{"formula": "atomic H adsorbed on Ru(0001) precovered with 2.0 CH2CHCHCH2 per nm²", "case": "1.02 nm² cell", "xc": "rev-vdW-DF2", "remark": "this method missed its lab check on clean surfaces", "formation energy with H₂(g) as the reference state [eV]": -0.56, "shift in adsorption energy vs. the clean surface (positive if weaker) [eV]": 0.06}
{"formula": "GaN:O (P63mc, [O] = 1.2×10²¹ cm⁻³, 2.78% of N sites)", "case": "periodic charge-neutral doping, pristine r2SCAN lattice constants, SOC not included", "xc": "LAK on r²SCAN geometries", "remark": "the same calculation in HSE06 missed its lab check", "calculated bandgap shift of the undoped host with the same number of added electrons and a uniform compensating background [eV]": -0.022, "absorption-edge blueshift for the pristine host with as many added electrons and a uniform compensating background [eV]": 1.471, "conductivity effective mass of the undoped host with an equal electron concentration in jellium [m₀]": 0.459, "Drude plasma frequency of the pristine host with the same electron concentration and a uniform compensating background [eV]": 1.91}
{"formula": "low-density a-InGaZnO₄ (ρ = 5.24 g/cm³)", "case": "O atom (bonded to 1 In and 2 Zn; 3.82 Å from the defect) at interstitial H (charge +1; as a hydroxyl; nearest metals Zn at 2.5 Å, Zn at 2.6 Å, Zn at 2.6 Å, In at 2.7 Å and In at 3.2 Å)", "xc": "r2SCAN", "remark": "such values missed their lab check; a learned potential made the glass; includes a lasting rearrangement of the glass", "¹⁷O quadrupolar coupling constant C_Q [MHz]": 4.94, "asymmetry parameter η of the electric field gradient tensor": 0.29}
{"formula": "Si dangling bond bonded to three C atoms near the interface between nitrided SiO₂ and the polar faces of 4H-SiC", "case": "0.7 Å into the 4H-SiC from interface 1, the Si face, (0001), of 4H-SiC against nitrided SiO2, total charge 0, reaction: Si• + HF → Si-F + H", "xc": "RPBE", "remark": "one path at one site in one model; the products have a lower arrangement; not checked against measurements", "final-state energy on the reaction path, measured from the unreacted neutral dangling bond and isolated HF [eV]": 0.53}
{"formula": "clean AlN(10-10)", "case": "reaction SiH4(g) → SiH3* + H* (dissociative adsorption; SiH3 goes to the N atom and H to the Al atom) at two bonded surface atoms (bare Al and bare N), 1.23 nm² cell", "xc": "r²SCAN+rVV10", "ΔE_ZPE of the intrinsic activation barrier (adsorbed state → TS) [eV]": 0.00, "ZPE correction to the apparent activation barrier, measured from the separated reactants [eV]": 0.07, "zero-point energy correction to the adsorption energy before reaction [eV]": 0.07, "ΔE_ZPE of the product state, referenced to the separated reactants [eV]": 0.07}
{"formula": "the asymmetric 54.0° grain boundary (-2 -11 8)/(-4 -1 2) (Σ63) in fcc Cu", "xc": "PBEsol + Landauer transport", "remark": "the same calculation in r2SCAN missed its lab check", "specific resistance [fΩ m²]": 0.187, "mean probability of electron backscattering into the (2̄ 1̄1 8) grain for incidence from that grain [%]": 18.2, "mean probability of electron backscattering into the (4̄ 1̄ 2) grain for incidence from that grain [%]": 17.3, "G/A (Landauer) [×10¹⁵ S/m²]": 0.9501}
{"formula": "interstitial H in amorphous Ga-Zn oxide (Ga:Zn = 1:1)", "xc": "HSE06", "remark": "a learned potential made the glass; not checked against measurements", "σ of the lowest one-hop proton barrier to another O over sites, charge +1 [eV]": 0.29}
{"formula": "pristine Mo(110)", "case": "Cl atom (bonded to Hf, and to 2 Mo of the surface) of intact adsorbed HfCl4, adsorbed at an areal density of 0.89/nm²", "xc": "PBEsol ΔSCF on r²SCAN+rVV10 geometries", "remark": "its lab check passed, but had no case like this", "Cl 2p3/2 core-level binding energy (CLBE, Fermi-level reference, aligned to one measured peak) [eV]": 199.57}
{"formula": "β-Si₃N₄", "sg": "P6₃/m", "case": "pair made of a germanium-on-silicon substitution and an oxygen-on-nitrogen substitution (Ge_Si–O_N), Cs-symmetric defect, net charge -1", "xc": "r2SCAN", "average O–Si bond length over 2 bonds to the defect O [Å]": 1.636, "total magnetic moment (spin contribution) [Bohr magnetons]": 0}
{"formula": "reaction TiBr4(g) + 7/4 N2H4(g) → TiN(s) + 3/4 N2(g) + 4 HBr(g) + NH3(g)", "xc": "RPBE//rev-vdW-DF2", "remark": "this method missed its lab check, putting depositions too far uphill", "electronic reaction energy ΔEr [eV]": 0.21, "ΔrG at 200 °C, pi = 1 bar for every gas [eV]": -2.18, "ΔrG at 300 °C, pi = 1 bar for every gas [eV]": -2.56, "ΔrG at 400 °C, pi = 1 bar for every gas [eV]": -2.94}
{"formula": "pristine Ir(111)", "case": "surface Ir atom (bonded to 9 Ir, and to C of the adsorbate; 0.1 Å above the adsorbate-free surface's top heavy atom; one of 4 alike) beside intact adsorbed hexafluorobutadiene, adsorbed at an areal density of 0.98/nm²", "xc": "PBEsol ΔSCF on r²SCAN+rVV10 geometries", "remark": "its lab check passed, but had no case like this", "Ir 4f7/2 core-level binding energy (CLBE, Fermi-level reference, aligned to one measured peak) [eV]": 60.55, "Ir 4f7/2 BE shift from the substrate signal [eV]": -0.26}
{"formula": "near-interface N dangling-bond defect (N bonded to two Si) with additional H in Si₃N₄/Si(001)", "case": "0.6 Å from interface 2 on the amorphous Si₃N₄ side", "xc": "r2SCAN", "remark": "one site in one model; shallow levels aren't counted; a lower structure may be missing", "stable defect charge state q from VBM to CBM of Si [e]": 0.00}
{"formula": "slab of Si(111) whose top-layer atoms are each capped with one H", "case": "etch step (*Si)GeHCl2 + HCl(g) → *SiH + GeHCl3(g) (HCl breaking the last Ge-Si back bond), supercell cross-section 1.15 nm²", "xc": "rev-vdW-DF2//r²SCAN+rVV10", "remark": "r2SCAN+rVV10 missed its lab check on barriers", "reaction barrier measured from the adsorbed initial state [eV]": 1.88, "ETS (relative to separated reactants) [eV]": 1.63, "ΔE‡_rev (adsorbed products → TS) [eV]": 1.88}
{"formula": "bare monoclinic HfO2(001)", "case": "ordered monolayer of the sulfonic acid C8H18O3S (R-SO3H → RSO3* + H*, R = octyl, H* on a surface anion), 2.53 molecules per nm², 2 per cell", "xc": "rev-vdW-DF2", "remark": "this kind of calculation missed its lab check; such changes were mostly too negative; includes a rearrangement of the surface", "surface-dipole contribution to the work function change on coating (vacuum-level step, no band bending) [eV]": -1.32}
{"formula": "Y-doped wurtzite Al₀.₇₅Sc₀.₂₅N with Y on 2.08% of cation sites", "case": "σ = 0, monodomain, single SQS configuration, Al₃₅Sc₁₂YN₄₈", "xc": "HSE06", "remark": "not checked against measurements", "piezoelectric stress coefficient e33 [C/m²]": 2.25, "piezoelectric stress coefficient e31 [C/m²]": -0.71, "piezoelectric stress coefficient e15 [C/m²]": -0.29, "effective piezoelectric stress coefficient e31,f of a clamped film [C/m²]": -1.90}
{"formula": "Y₃In₅", "sg": "Cmcm", "case": "r2SCAN-relaxed structure, b < a < c", "xc": "r²SCAN + SOC", "average carrier speed at the Fermi level [×10⁵ m/s]": 4.87}